TiHf2C2N [I4mm], neutral N vacancy, 30-atom cell, from the pure elements by RPBE (remark: doubtful: it includes the strain energy of another functional's geometry) → ΔE_f 3.29 eV
Hf2ZrTaO8 [Amm2], neutral O vacancy (site 6 of 6), 24-atom supercell, elemental reference states by SevenNet-l3i5 (machine-learned potential) → ΔE_f 4.42 eV
hexagonal cadmium sulphide, neutral S vacancy, 36-atom supercell, Cd-rich conditions by GGA-PBEsol → ΔE_f 1.43 eV
ordered In0.5Ga0.5As0.5Sb0.5 [Pm], neutral In vacancy (site 2 of 3), 24-atom supercell, elemental reference states by GGA-PBEsol (remark: doubtful) → ΔE_f 2.69 eV
B20 cobalt monosilicide, neutral O interstitial defect, 32-atom supercell, Co-rich conditions by DFT-LDA (remark: doubtful: it includes the strain energy of another functional's geometry) → ΔE_f 1.74 eV
BaZnAsF [P4/nmm], neutral Zn vacancy, 32-atom supercell, elemental reference states by GGA-PBEsol → ΔE_f 1.75 eV
LiPtIn2 [Fm-3m], neutral Li-on-In antisite, 32-atom supercell, elemental reference states by PET-MAD-S 1.6 (machine-learned potential) → ΔE_f -0.47 eV
MgZnGeO4 [I212121], neutral Ge vacancy, 28-atom supercell, elemental reference states by GGA-PBE → ΔE_f 10.97 eV
15R-silicon carbide [R3m], neutral Si vacancy (site 2 of 5), 70-atom supercell, Si-rich conditions by LAK (remark: doubtful: it includes the strain energy of another functional's geometry) → ΔE_f 7.80 eV
ordered Mo0.5W0.5Se2 [P-6m2], neutral W vacancy, 24-atom supercell, elemental reference states by PBE+D3(BJ) → ΔE_f 4.83 eV
ordered Mo0.5W0.5Si2 [Cmmm], neutral Mo-on-W antisite, 36-atom supercell, elemental reference states by r2SCAN+rVV10 (remark: doubtful: it includes the strain energy of another functional's geometry) → ΔE_f -0.47 eV
NbSSe [P3m1], neutral Cu interstitial, 36-atom cell, from the pure elements by r²SCAN (remark: doubtful: it includes the strain energy of another functional's geometry) → ΔE_f -0.40 eV
ordered Mg0.5Zn0.5O [R-3m], neutral O vacancy, 28-atom supercell, elemental reference states by GGA-PBEsol → ΔE_f 5.18 eV
ordered In0.4Ga0.2Al0.4As [Cm], neutral As-on-Al antisite (site 1 of 2), 30-atom supercell, elemental reference states by PW91 (remark: doubtful: it includes the strain energy of another functional's geometry) → ΔE_f 2.18 eV
ScAl3C3 [P63/mmc], neutral C vacancy (3-fold site), 56-atom supercell, elemental reference states by DFT-LDA (remark: doubtful: it includes the strain energy of another functional's geometry) → ΔE_f 1.36 eV
spinel iron chromite, neutral Li interstitial defect, 28-atom supercell, elemental reference states by GGA-PBEsol → ΔE_f -0.18 eV